Computed values

| formula | symmetry | system | method | remark | result |
|---|---|---|---|---|---|
| ordered Mg0.75Hg0.25O | Pmn21 | T/K = 300 | r²SCAN | - | 100 × F_cubic/F_harmonic at classical thermal displacements 21; percent of heat-carrying phonon scattering due to four-phonon processes 15; percentage of lattice thermal conductivity from wave-like tunnelling 3 |
| Ag2CdGeS4 | I-42m | - | r2SCAN + spin-orbit coupling | The undoped crystal's own electrons and holes change the coefficient by 10 μV/K or more up to 10¹⁸ per cm³ at 900 K, and the second set's often at heavier doping and lower temperature too. Those values hang on the gap, and on giving electrons and holes the same relaxation time. r2SCAN usually makes a gap too narrow. HSE06 gives these bands a gap of 1.63 eV | S (undoped, τ ∝ 1/DOS, 600 K) -763 μV/K; S (undoped, τ ∝ 1/DOS, 900 K) -490 μV/K |
| LiCaVF6 | P312 | at 300 K | r2SCAN+U | - | wavenumber below which vibrational modes carry 50% of the heat current 68 1/cm; wavenumber below which vibrational modes carry 90% of the heat current 200 1/cm |
| Cs2Cu3HfF12 | R-3m | - | r2SCAN and HSE06 | - | low-frequency dielectric constant 10.8 |
| kravtsovite (PdAg2S) | - | - | r2SCAN + spin-orbit coupling | The undoped crystal's own electrons and holes change the coefficient by 10 μV/K or more up to 10²¹ per cm³ at 300 K, up to 10²¹ at 600 K and up to 10²¹ at 900 K, and the second set's often at heavier doping and lower temperature too. Those values, of which some even have their sign reversed, hang on the overlap, and on giving electrons and holes the same relaxation time. r2SCAN can close a real gap. HSE06 gives these bands no gap | undoped electrical conductivity over relaxation time along the a axis at 300 K 27 ×10¹⁸ per Ω m s; undoped electrical conductivity over relaxation time along the a axis at 600 K 26 ×10¹⁸ per Ω m s; undoped electrical conductivity over relaxation time along the a axis at 900 K 25 ×10¹⁸ per Ω m s; ratio of b-axis electrical conductivity to relaxation time at 300 K without doping 60 ×10¹⁸ per Ω m s; ratio of b-axis electrical conductivity to relaxation time at 600 K without doping 61 ×10¹⁸ per Ω m s; ratio of b-axis electrical conductivity to relaxation time at 900 K without doping 64 ×10¹⁸ per Ω m s |
| BaNi(PO4)2 | P-3 | at 300 K | r2SCAN+U | - | phonon frequency at 50% of cumulative κ_lat (grain size 100 nm) 107 1/cm; phonon frequency at 90% of cumulative κ_lat (grain size 100 nm) 390 1/cm |
| HgGa4Sb4Te | R3m | - | r2SCAN + spin-orbit coupling | The undoped crystal's own electrons and holes change the coefficient by 10 μV/K or more up to 10¹⁸ per cm³ at 300 K, up to 10¹⁹ at 600 K and up to 10¹⁹ at 900 K, and the second set's often at heavier doping and lower temperature too. Those values, of which some even have their sign reversed, hang on the gap, and on giving electrons and holes the same relaxation time. r2SCAN usually makes a gap too narrow. HSE06 gives these bands a gap of 0.34 eV | 300 K intrinsic carrier concentration 1.9e+17 cm⁻³; 600 K intrinsic carrier concentration 1.3e+18 cm⁻³; 900 K intrinsic carrier concentration 5.5e+18 cm⁻³ |
| MgCrBO4 | Pnma | - | r2SCAN+U | - | phonon free energy F_ph(50 K) 96 meV per atom; phonon free energy F_ph(100 K) 96 meV per atom; phonon free energy F_ph(200 K) 92 meV per atom; phonon free energy F_ph(298 K) 84 meV per atom; phonon free energy F_ph(600 K) 27 meV per atom; phonon free energy F_ph(1000 K) -100 meV per atom |
| YAu2Si2 | I4/mmm | - | r²SCAN | - | average linear thermal expansivity at T = 300 K 14.5 ×10⁻⁶ K⁻¹; fully quasi-harmonic thermal expansion coefficient at 300 K 16.1 ×10⁻⁶ K⁻¹; electronic thermal expansion coefficient α_el 0.1 ×10⁻⁶ K⁻¹; mean Gruneisen coefficient γ(300 K) 2.54; isochoric temperature derivative of pressure at 300 K 5.3 MPa/K; zero-point volume expansion 0.47 % of volume |
| Y2SnSe4 | C2/m | - | r2SCAN + spin-orbit coupling | The undoped crystal's own electrons and holes change the coefficient by 10 μV/K or more up to 10¹⁸ per cm³ at 900 K, and the second set's often at heavier doping and lower temperature too. Those values hang on the gap, and on giving electrons and holes the same relaxation time. r2SCAN usually makes a gap too narrow. HSE06 gives these bands a gap of 1.20 eV | intrinsic thermopower at 600 K -134 μV/K; intrinsic thermopower at 900 K -108 μV/K |
| Rb3Au3Sb2 | R-3m | electrons | HSE06 + spin-orbit coupling | - | maximum PF/τ at 300 K 10 ×10¹⁰ W/(m K² s); maximum PF/τ at 600 K 32 ×10¹⁰ W/(m K² s); maximum PF/τ at 900 K 53 ×10¹⁰ W/(m K² s) |
| CaTe2F10 | C2/c | holes | HSE06 + spin-orbit coupling | - | Seebeck coefficient S at T = 600 K and doping concentration 1e+18 cm⁻³ 786 μV/K; Seebeck coefficient S at T = 600 K and doping concentration 1e+19 cm⁻³ 588 μV/K; Seebeck coefficient S at T = 600 K and doping concentration 1e+20 cm⁻³ 391 μV/K; Seebeck coefficient S at T = 600 K and doping concentration 1e+21 cm⁻³ 203 μV/K |